First-principles data

| Crystal | Space group | System | Functional | Remark | Result |
|---|---|---|---|---|---|
| c-boron nitride | - | C at the N position adjacent to a B vacancy, charge-state-specific ground-state geometry | HSE06 hybrid DFT | not checked against measurements | lowest eigenvalue of the elastic dipole tensor in charge state 0 (positive for lattice expansion) 0.0 eV; middle principal value of the elastic dipole tensor Pij at q = 0 (positive = expands the crystal) 9.3 eV; highest principal component of the elastic dipole tensor, P_max (charge state 0, positive for expansion of the host) 9.3 eV |
| reaction Ru(Me-amd)2(CO)2(g) + SiH3CH3(g) → RuSi(s) + 2 CH3NCCH2(g) + 2 HCN(g) + 2 CO(g) + 4 H2(g) + CH4(g) | - | Me-amd: N,N'-dimethylacetamidinate | r2SCAN+rVV10//rev-vdW-DF2 | this method missed its lab check, putting depositions too far uphill | electronic energy change of the reaction, ΔE 8.01 eV; Gibbs free energy change at 200 °C for gaseous reactants and products each at 1 bar 0.95 eV; Gibbs free energy change at 300 °C for gaseous reactants and products each at 1 bar -0.30 eV; Gibbs free energy change at 400 °C for gaseous reactants and products each at 1 bar -1.55 eV |
| (101)-oriented α-cristobalite SiO2 with 4.9 single surface silanol groups per square nanometer | - | etch step (*O)2(*S)SiF + HCl(g) → (*O)2SiClF + *SH (HCl breaking the Si-S back bond; S in place of one of the site's O neighbours), 1.63 nm² surface cell | r2SCAN+rVV10 | - | zero-point vibrational energy (ZPVE) correction to the barrier height from the adsorbed state 0.00 eV; zero-point energy correction to the TS energy with respect to the isolated reactants 0.03 eV; zero-point contribution to the adsorption energy of the reactant 0.03 eV; ΔZPE_rxn (separated reactants → product) 0.08 eV |
| 0.25 ML O(hcp)/Ru(0001)-(2×2) | - | C atom (bonded to 3 H and N; 1.9 Å above the adsorbate-free surface's top heavy atom; one of 7 alike) of intact adsorbed Sn(NMe2)4, adsorption density 0.99 nm⁻² | RPBE ΔSCF on r2SCAN+rVV10 geometries | its lab check passed, but had no case like this; at best metastable, as a reacted form is lower; a bond of the surface opens | C 1s core-level binding energy (CLBE, Fermi-level reference, aligned to one measured peak) 284.44 eV |
| fcc Ir | Fm-3m | B migration by the interstitial mechanism, path: the lowest for long-range travel | DFT (PBEsol) | this method missed its lab check | lowest principal value of the migration dipole tensor, P_saddle − ⟨P_ground⟩ with the ground state averaged over its orientations (positive when it dilates the lattice) -6.9 eV; intermediate principal value of the saddle-point elastic dipole tensor relative to the orientation-averaged ground state (positive = expansive) 14.4 eV; highest principal value of the activation elastic dipole tensor (saddle point minus orientation-averaged ground state, positive for expansion) 14.4 eV |
| InGaZnO4 in the amorphous phase | - | Zn atom (neighbours O at 1.92, 2.00 and 2.01 Å; H at 1.75 Å; nearest metal In at 2.96 Å; 1.75 Å from the defect) at interstitial H (charge -1; as H on metal; nearest metals Zn at 1.7 Å, In at 2.1 Å, Zn at 2.9 Å, Ga at 3.0 Å and In at 3.2 Å) | r2SCAN meta-GGA | such values missed their lab check; a learned potential made the glass; usually not the lowest form at this charge; includes a lasting rearrangement of the glass; the sign means little, as η is near 1 | C_Q (e²qQ/h) of ⁶⁷Zn 27.1 MHz; electric-field-gradient (EFG) asymmetry η 1 |
| surface reaction CH3C(O)CC(CH2)O(ads) + O(ads) → CH3C(O)CC(CH)O(ads) + OH(ads) on Mo(110) | - | - | r2SCAN+rVV10//rev-vdW-DF2 | the same calculation in rev-vdW-DF2 missed its lab check | barrier height from the separately adsorbed reactants 1.56 eV |
| gaseous PH(iPr) | - | name: hydrido(isopropyl)phosphorus | ωB97X-D3(BJ) | - | r(P-H) (center to ligand) 1.424 Å; r(P-C) (center to ligand) 1.851 Å; ∠C–P–H 95 ° |
| free-standing (110) slab of tetragonal (P42/nmc) ZrO2 with 6 cation layers | - | reference cell for hkl: 3.6 × 3.6 × 5.2 Å, adsorbate loading per face: 4 H2O per 26 Å² | HSE06 on r2SCAN+rVV10 geometries | not checked against measurements; some molecules are loosely bound and turn easily; sensitive to the arrangement of H; the k-mesh can miss a band edge | depth of the bulk conduction band minimum below the mean vacuum level of the two faces 1.76 eV |
| tricarbonyl(2,3-dimethylbutadiene)ruthenium adsorbed on Si(100)-(2×1), with one OH and one H on each dimer, and every OH on the same side of the row | - | non-dissociative adsorption, θ = 0.85 nm⁻² | r2SCAN+rVV10 | not checked against measurements | binding energy to the surface (negative if bound) -0.70 eV |
| polar orthorhombic (Pca21) Hf0.5Zr0.5O2 with Ca on 3.12% of the cation sites and compensating vacancies on 1.56% of the O sites | - | (111) film at +2% biaxial strain, one quasi-random Zr16Hf15CaO63 cell | r2SCAN+rVV10 | - | average effective coordination number of O 3.3; average bond distance of O to its bonded neighbors 2.147 Å |
| beta-silicon nitride | #176 | Zn at the Si position, charge -1, spin 1/2, about Cs symmetry, nucleus: Si with 4 N at 1.72 to 1.74 Å, 1.74 Å from the atom with the most spin, mean of 2 alike | PBEsol on HSE06 geometries | the isotropic part lacks core polarization | Si-29 contact hyperfine constant 20.1 MHz; anisotropic ²⁹Si hyperfine constant b (A∥ = a + 2b) 0.42 MHz |
| single W adatom on suspended graphene containing a H-passivated divacancy, one H on each of its 4 edge atoms | - | activated state for permeation through the membrane | r2SCAN+rVV10 | - | magnitude of z relative to the sheet midplane 1.93 Å; W Bader charge 0.69 e; Hirshfeld spin moment of W 1.85 μB; N↑ − N↓ 2 μB; closest W–H distance 1.78 Å; closest W–C distance 1.97 Å |
| β-gallium oxide | - | native O interstitial, charge -1, spin 1/2, about Ci symmetry, nucleus: Ga with 6 O at 1.93 to 2.15 Å, 2.53 Å from the atom with the most spin, mean of 2 alike | HSE06 hybrid DFT | this charge is never the stable one; the isotropic part lacks core polarization | principal value of A(⁶⁹Ga) closest to zero -31.7 MHz; intermediate-magnitude principal value of the ⁶⁹Ga hyperfine tensor -32.2 MHz; ⁶⁹Ga A-tensor eigenvalue of largest magnitude -34.6 MHz |
| Rh(CH2CHCH2)(CO)2 + HCl → RhH(CH2CHCH2)Cl(CO)2 (gas phase, oxidative addition) | - | - | PBE0-D3(BJ)//ωB97X-D3(BJ) | the same calculation in ωB97M-V missed its lab check on activation energies | 298 K activation enthalpy for the singlet channel measured from the separated-reactant asymptote 49.6 kJ/mol |
| reaction Sc(Cp)* → Sc(cyclo[CCHCHCHCH])* + H* on Al/Sc-terminated Al3Sc(111) precovered with 13.8 Al per nm² | - | surface cell area 1.16 nm² | RPBE//rev-vdW-DF2 | the surface itself rearranges | reverse barrier height, Eb,rev, from products at infinite separation on the surface 1.33 eV |
| SiH2(NEt2)2 adsorbed on bare monoclinic HfO2(-111) | - | non-dissociative adsorption, θ = 0.57 nm⁻² | r2SCAN+rVV10 | - | total Bader charge summed over the adsorbate atoms, net of nuclear charge 0.20 e; adsorption-induced vacuum level shift -0.52 eV |
| (0001) LaF3 | - | reaction La* + 3 F* + NMe3(g) → La vacancy + LaF3(NMe3)(g) at a top La atom (originally bonded to 9 F), 1.33 nm² surface cell | RPBE//r2SCAN+rVV10 | not checked against measurements | energy of the overall reaction per atom removed 2.39 eV |
| the gas-phase insertion MoH2Cp2 + SiH2 → MoH(SiH3)Cp2 | - | - | r2SCAN-D4//ωB97X-D3(BJ) | the same calculation in ωB97M-V missed its lab check on activation energies | 298 K activation enthalpy for the singlet channel measured from the separated-reactant asymptote -106.5 kJ/mol |
| Si3N4 on (111) silicon | - | model's only N atom bonded to two Si in the amorphous Si3N4 in a stack | PBEsol on HSE06 geometries | atoms' shifts narrowly missed their lab check; one small model of the interface | initial-state N 1s core-level shift relative to the mean line inside amorphous Si3N4 -1.80 eV |
| zircon-type hafnium silicate | - | hafnium–oxygen divacancy, charge -3, spin 1/2, about Cs symmetry, nucleus: Hf with 8 O at 2.11 to 2.26 Å, 3.65 Å from the atom with the most spin | PBEsol on HSE06 geometries | the isotropic part lacks core polarization | isotropic hyperfine coupling constant of ¹⁷⁷Hf 34.7 MHz; axial hyperfine constant b of hafnium-177 with A∥ = a + 2b 2.47 MHz |
| 4H-silicon carbide | - | Mg at the Si position, 4H polytype, charge 0, spin 1, on the quasi-cubic site of Si, about Cs symmetry, nucleus: Si with 4 C at 1.85 to 1.89 Å, 1.85 Å from the atom with the most spin, mean of 2 alike | r2SCAN on HSE06 geometries | - | site spin magnetisation (Voronoi-cell integration) 0.001 electrons |
| product complex of the gas-phase ligand exchange Cu(iPr-amd) + AlCl3 → CuCl + Al(iPr-amd)Cl2 | - | singlet; iPr-amd: N,N'-diisopropylacetamidinate | PBE0-D3(BJ)//ωB97X-D3(BJ) | not checked against measurements | enthalpy at 298 K with respect to the infinitely separated reactants -307.3 kJ/mol |
| 3C-gallium phosphide | - | O interstitial migration, path: the lowest for long-range travel, charge 0 | r2SCAN meta-GGA | not checked against measurements | migration energy Em at ΔV/V0 = -1.5% (hydrostatic) 2.302 eV; migration energy Em at ΔV/V0 = +1.5% (hydrostatic) 2.314 eV; diffusion barrier with -2% equibiaxial strain applied in the (001) plane (most favourable orientation) 2.232 eV; diffusion barrier with +2% equibiaxial strain applied in the (001) plane (most favourable orientation) 2.295 eV; lowest migration barrier over all orientations with uniaxial stress along [110] giving -1% strain 2.311 eV; lowest migration barrier over all orientations with uniaxial stress along [110] giving +1% strain 2.352 eV |